orthorhombic K3Mg3SbAs2 in No. 67 / r²SCAN+rVV10 / volume per atom 28.1 Å3/atom
ThTeSe in Pnma / r2SCAN / K0 80 GPa
monoclinic Cu3TiO4 in No. 10 / r²SCAN+U / computed bandgap 1.41 eV [experiment: Cu3TiO4 (phase not stated): optical gap 2.15 eV (powder, Tauc plot with exponent 1/2, UV-Vis DRS Tauc plot)]
triclinic V2Mo2O11 in No. 1 / r²SCAN+rVV10 / computed bandgap 1.67 eV
hexagonal SrTa4O11 in No. 182 / r²SCAN+U, scaled to measurement / r²SCAN+U emission energy Eem of Mn²⁺ 2.08 eV
α-NiMoO4 / r²SCAN+rVV10 / K0 148 GPa
monoclinic SnB4O7 in No. 13 / HSE06 / computed bandgap 4.14 eV
Ba3SnS5 in I4/mcm, (101) surface / r2SCAN / ionisation energy 4.90 eV